compound & symmetry & system & method & remark & result \\
\hline
polar orthorhombic (Pca21) Hf0.5Zr0.5O2 with Sc on 9.38% of the cation sites and P on 9.38% of the cation sites & - & stress-free, one quasi-random Hf13Zr13Sc3P3O64 cell, single domain, axis 1 the long one and 3 along the polarization as counted from fluorite & DFT (LDA) & not checked against measurements & d$_{33}$ 0.6 pm/V; d$_{31}$ -1.3 pm/V; d$_{32}$ -3.3 pm/V; d$_{15}$ 0.5 pm/V; d$_{24}$ 11.6 pm/V; effective piezoelectric coefficient d33,f of a clamped film along c -1.19 pm/V \\
BiSbTe$_{3}$ & P2/m & N$_{\mathrm{Te}}$, ordered-alloy host, defect on the 2n position with 1 Sb and 2 Bi neighbours (mean distance 3.04 Å), pure elements as chemical-potential references, Δμ = 0 & DFT-HSE06 & an unsure finite-size correction; not checked against measurements & E$_{form}$ (E$_{F}$ at midgap) 2.54 eV; lowest-formation-energy charge state at midgap -1 e; E$_{f}$(q = -1, E$_{F}$ = E$_{VBM}$) 2.85 eV \\
the aqueous cleavage of the Ti-O bond of TiF3-OTi(OH)3 (a cluster model of TiO2) by HF2⁻ & - & 3 further explicit waters, etchant at 1 mol/L, a path on which the metal first binds the new group & r2SCAN-D4/SMD//B3LYP-D4 & this method missed its lab check; includes the metal's uptake of water; the metal may hold too few waters; forms with a further bridge, which can be much lower, were left out & Gibbs free energy of the reactant complex relative to the separated reactants at 25 °C -52.4 kJ mol⁻¹; first transition-state free energy with respect to infinitely separated reactants (titanium–fluorine bond formation and hydrogen transfer, 25 °C) -32.1 kJ mol⁻¹; Gibbs energy change at 25 °C from the separated reactants to the first intermediate (bond uncleaved, metal bearing a new group other than water) -82.8 kJ mol⁻¹; Gibbs free energy ΔG at 25 °C of the second transition state, in which the Ti–F bond forms and hydrogen is transferred, referenced to infinitely separated reactants -46.7 kJ mol⁻¹; free energy of intermediate 2, with the bond unbroken and a new non-aqua ligand on the metal centre, relative to the isolated reactants at 25 °C -103.6 kJ mol⁻¹ \\
amorphous In$_{2}$O$_{3}$ & - & In atom (bonded to 6 O; 3.83 Å from the defect) at an O vacancy (charge 0; the missing O was bonded to 4 In; nearest metals In at 2.0 Å, In at 2.1 Å, In at 2.3 Å, In at 2.8 Å and In at 3.4 Å) & DFT-r2SCAN & not checked against measurements; a learned potential made the glass; the structure isn't a minimum in HSE06; it may ionize in a larger cell; with the core hole its sign may differ & In 1s BE shift (initial state only) vs. mean In BE of the defect-free film 0.11 eV; In 1s BE shift (initial state only, same atom, defective minus pristine) 0.04 eV \\
the reaction Si2Cl6* → 2 SiCl3* on Si-terminated NbSi2(10-12) precovered with 7.8 Cl per nm² & - & 1.53 nm² cell & rev-vdW-DF2 & this method missed its lab check on clean surfaces' barriers; the surface itself rearranges; the layer rearranges into a lower form than its reference; counts from the reactant's rearranged layer; the top may be too high, as its layer is in a higher form than the reactant's; only an estimate, as no saddle converged & forward activation barrier from the adsorbed reactant 4.23 eV \\
zincblende ZnTe & - & F$_{\mathrm{Te}}$, q = +1, F relaxed off-site, no electron–phonon scattering, defect density 1e20 cm⁻³ & r2SCAN + T-matrix and Boltzmann transport & this method missed its lab check on dopants that give free carriers; the defect's scattering is probably a little low & phonon thermal conductivity at 300 K with defect-induced force-constant changes but no mass difference 6.57 W m⁻¹ K⁻¹ \\
diamond cubic Si & Fd-3m & Au on Si's site next to C on Si's site, in its lowest form at each charge & DFT-HSE06 & - & relaxation volume ΔV$_{rel}$ of the 0 charge state -22.1 Å3; lower bound over defect orientations of the formation energy change per unit tensile biaxial strain in the (001) plane, defect charge 0 141 meV/%; biaxial strain coefficient of the defect formation energy ((001) plane, tensile positive), highest value over all orientations, charge state 0 228 meV/%; lowest slope of formation energy vs. tensile strain among defect orientations, uniaxial stress along [110], charge 0 20 meV/%; strain derivative of the defect formation energy for uniaxial stress along [110] (tensile strain positive), charge state 0, maximum over defect orientations 189 meV/% \\
wurtzite GaN & P63mc & Mg on Ga's site next to Mg on Ga's site, charge -1, spin 1/2, about Cs symmetry, nucleus: N with 2 Ga at 1.93 Å and 2 Mg at 2.10 to 2.14 Å, with the most spin & DFT-HSE06 & - & principal component of A(¹⁴N) with the smallest absolute value -14.0 MHz; ¹⁴N HFC principal value A$_{ii}$ (second largest in magnitude) -14.1 MHz; largest-magnitude principal value of the ¹⁴N hyperfine tensor 85.8 MHz; core-polarization contribution to the ¹⁴N isotropic hyperfine coupling constant -33.7 MHz \\
hydroxylated monoclinic HfO2(-111), with 2.3 terminal OH and 2.3 bridging OH per nm² & - & surface O atom (bonded to 2 Hf, and to C of the adsorbate; 0.8 Å below the adsorbate-free surface's top heavy atom) beside intact adsorbed HCHO, coverage 0.76 per nm² & HSE06 ΔSCF on r2SCAN+rVV10 geometries & its lab check passed, but had no case like this; a bond of the surface opens & O 1s binding energy (referenced to the vacuum level of the adsorbate-free surface, calibrated to one measured line) 536.52 eV; oxygen 1s core-electron binding energy shift (ΔCEBE) from the same level in the substrate 1.32 eV \\
gas-phase dissociative ionization e⁻ + MnCp(CO)(OH2) → MnCp(CO) + H2O⁺ + 2 e⁻ & - & - & B2GP-PLYP-D3(BJ)//ωB97X-D3(BJ) & not checked against measurements; a ground state's spin is unsure; spin-contaminated & reaction threshold energy from thermochemistry at 0 K 12.80 eV \\
sapphire (Al$_{2}$O$_{3}$) & - & C$_{\mathrm{Al}}$–C$_{\mathrm{O}}$ center, charge 0, C1 symmetry, local vibrational mode: the highest of 3, shared by the defect's C and C & DFT-r2SCAN & its lab check passed, but had no case like this & ν$_{harm}$ 1526 cm^-1; harmonic frequency with both ¹²C atoms of the defect replaced by ¹³C 1468 cm^-1 \\
CuAu-I ordered InGaAs$_{2}$ & - & Nb$_{\mathrm{Ga}}$, ordered alloy, ground-state structure in each charge state & DD-r2SCAN & not checked against measurements & relaxation volume in charge state +1 with the Fermi level at the valence band maximum 8.7 Å3; relaxation volume in charge state +1 with the Fermi level at the conduction band minimum 24.6 Å3; rate of change of the formation energy with equibiaxial tensile strain in (001), charge +1, Fermi level at the top of the valence band -92 meV/%; strain derivative of the defect formation energy, dE_f/dε, for uniaxial tensile stress along [100] (tetragonal cell axes), q = +1, E$_{F}$ at the VBM -45 meV/% \\
5 Ti(CH$_{3}$)Cl$_{3}$ (g) + 21 SiH$_{3}$Cl (g) → Ti$_{5}$Si$_{3}$ (s) + 18 SiH$_{2}$Cl$_{2}$ (g) + 11 H$_{2}$ (g) + 5 CH$_{4}$ (g) & - & - & ωB97M-V with measured sublimation enthalpies and rev-vdW-DF2's formation energy of the solid & this method missed its lab check & ΔH$_{rxn}$(298 K) -9.05 eV \\
Ru(C₂H₅)Cl₃(a) → RuCl₃(a) + C₂H₅(a), RuAl(110), Al/Ru termination & - & - & harmonic transition-state theory on rev-vdW-DF2 & this method missed its lab check on barriers; further bonds break past the saddle & log₁₀ of the forward rate constant k$_{f}$ (s⁻¹) at 200 °C 7.3; log₁₀ of the forward rate constant k$_{f}$ (s⁻¹) at 300 °C 8.3; log₁₀ of the forward rate constant k$_{f}$ (s⁻¹) at 400 °C 8.9; log10(k$_{rev}$/s⁻¹) at 300 °C, per site at unit coverages 10.7 \\
gallium zinc oxide (amorphous, 1 Ga per 1 Zn) & - & Zn atom (neighbours O at 2.02, 2.02 and 2.08 Å; H at 1.58 Å; nearest metal Ga at 2.84 Å; 1.58 Å from the defect) at interstitial H (charge -1; as H on metal; nearest metals Zn at 1.6 Å, Zn at 1.8 Å, Ga at 3.1 Å, Ga at 3.2 Å and Zn at 3.3 Å) & r2SCAN ΔSCF & not checked against measurements; a learned potential made the glass; usually not the lowest form at this charge; without the cell's charged background, about 0.2 eV higher per unit of positive charge & Zn 2p XPS binding energy shift vs. the mean over Zn atoms in the defect-free film 0.54 eV \\
hydroxylated (0001) slab of wurtzite ZnO (bridging OH: 5.6 nm⁻²) & - & Hf atom (bonded to 3 N and C, and to 2 O of the surface) of intact adsorbed HfCp(NMe2)3, coverage = 0.92/nm2 & HSE06 ΔSCF on r2SCAN+rVV10 geometries & its lab check passed, but had no case like this; the slab has an unscreened polarization field; partly dissociated, with a bond stretched by over 18%; the slab's own field lowers the top's lines by roughly 0.2 eV against the substrate's; its calibration, in a metal, may not carry over; a bond of the surface opens; less sure for a transition metal in a compound & Hf 4f7/2 binding energy (referenced to the vacuum level of the adsorbate-free surface, calibrated to one measured line) 18.11 eV \\
beta-Si3N4 & P63/m & Si on N's site next to Si on N's site, charge +1, spin 1/2, on the N site with 3 Si at a mean 1.73 Å and the N site with 3 Si at a mean 1.73 Å, about C3 symmetry, nucleus: Si with 4 Si at 2.20 to 2.43 Å, part of the defect and with the most spin & PBEsol on HSE06 geometries & this charge is never the stable one; the isotropic part lacks core polarization & ²⁹Si isotropic hyperfine coupling constant -56.9 MHz; anisotropic HF interaction constant b for ²⁹Si (defined by A∥ = a + 2b) -37.0 MHz \\
Mo(110), with half a layer of O in threefold hollows (2×1) & - & one impact of a neutral 25 eV Ar atom, incident along the normal, aimed at a point 0.1 Å from the highest atom, which is O, on a line that passes 0.10 Å from O 1.1 Å above the top and 1.65 Å from Mo at the top, slab at 0 K, depths below the host's highest atom, negative above it & r2SCAN molecular dynamics & one trajectory, not a mean & depth of the projectile at t = 1.2 fs -4.44 angstrom; depth of the projectile at t = 7.1 fs -3.79 angstrom; depth of the projectile at t = 13.1 fs -3.14 angstrom; depth of the projectile at t = 19.6 fs -2.50 angstrom; depth of the projectile at t = 24.6 fs -2.15 angstrom; depth of the projectile at t = 32.8 fs -1.84 angstrom \\
F-43m GaAs with [Pb_Ga] = 1.4×10²¹ cm⁻³ (6.25% of Ga sites) & - & periodic neutral impurities, r2SCAN lattice of the undoped host, spin-orbit coupling neglected & LAK on r2SCAN geometries & not checked against measurements; its carriers are neither clearly free nor bound & CBM-referenced L-valley energy of the dopant-free host 0.276 eV \\
α-cristobalite SiO2(101) with 4.9 single silanols per nm² & - & adsorbed atomic F, coverage 0.61 per nm² & r2SCAN on r2SCAN+rVV10 geometries & at best metastable, as a reacted form is lower; a bond of the surface opens & E$_{vac}$(with adsorbate) − E$_{vac}$(without adsorbate) -0.07 eV \\
amorphous phase of In-Ga-Zn-O with 5:1:3 cation stoichiometry & - & O atom (bonded to 4 In; 2.82 Å from the defect) at an O vacancy (charge +2; the missing O was bonded to 1 In and 3 Zn; nearest metals Zn at 2.2 Å, In at 2.2 Å, Zn at 2.3 Å, Zn at 2.3 Å and In at 2.8 Å) & HSE06 on r2SCAN geometries & such values missed their lab check; a learned potential made the glass; the sign means little, as η is near 1 & C_Q (e²qQ/h) of ¹⁷O -2.58 MHz \\
amorphous In-Ga-Zn oxide (In:Ga:Zn = 10:1:1) & - & In atom (bonded to 5 O; 3.55 Å from the defect) at an O vacancy holding one H (charge +1; as H on metal; the missing O was bonded to 3 In and 1 Ga; nearest metals Ga at 1.9 Å, In at 2.3 Å, In at 2.5 Å, In at 2.8 Å and In at 3.5 Å) & DFT-r2SCAN & not checked against measurements; a learned potential made the glass; without the cell's charged background, about 0.2 eV higher per unit of positive charge; with the core hole its sign may differ & In 1s BE shift (initial state only) vs. mean In BE of the defect-free film 0.41 eV; In 1s BE shift (initial state only, same atom, defective minus pristine) 0.01 eV \\
COH* dissociation into OH* and C* on Si-terminated ZrSi$_{2}$(021), cell axes c < a < b & - & - & optB88-vdW//rev-vdW-DF2 & not checked against measurements & ΔE$_{r}$ (each adsorbed species calculated separately) -2.11 eV \\
4H-SiC & P63mc & C on Si's site next to Si on C's site, 4H polytype, charge +1, spin 1/2, on the hexagonal site of C and the quasi-cubic site of Si, about Cs symmetry, nucleus: C with 1 C at 1.65 Å and 3 Si at 1.90 to 1.96 Å, 2.71 Å from the atom with the most spin, mean of 2 alike & DFT-HSE06 & - & isotropic HFCC for ¹³C 3.92 MHz; axial component b of the carbon-13 hyperfine tensor (A∥ = a + 2b) 1.36 MHz; local spin population from Voronoi analysis 0.011 electrons; net s-electron spin within the atom's projector augmented-wave sphere 0.001 electrons; N$_{p}$↑ − N$_{p}$↓ in the atom's PAW sphere 0.006 electrons \\